First-principles data

Q: What does BKS (force field) give for fluorite-type SiO2 [Fm-3m]?
A: The energy relative to the rutile structure is 857.2 meV/atom.